Computed values

| crystal | symmetry | system | functional | result |
|---|---|---|---|---|
| Li2CuAlAs2 | R3m | at 10 GPa | DFT (PBEsol) | lattice parameter a 3.960 Å; unit-cell parameter c 19.47 Å; mass density 4.792 g cm⁻³; average nearest-neighbor distance 2.353 Å; min. Li–1NN distance 2.274 Å; maximum first-shell Li–neighbour separation r_max 2.849 Å |
| K2ClI | R-3m | - | DFT (PBE) | E_form -1.8 eV atom⁻¹ |
| α-tin | Fd-3m | - | DFT-LDA | electronic density of states near the Fermi level (within about 0.2 eV) 0.063 states/eV per atom |
| Hg4CdSeTe4 | I-4 | - | Stillinger-Weber (force field) | modulus of rigidity (Hill average) 16.15 GPa; Young's modulus E in the Hill approximation 43.18 GPa; elastic stiffness c11 62.93 GPa; elastic stiffness c12 33.20 GPa; elastic stiffness c13 35.95 GPa; elastic stiffness c33 60.20 GPa |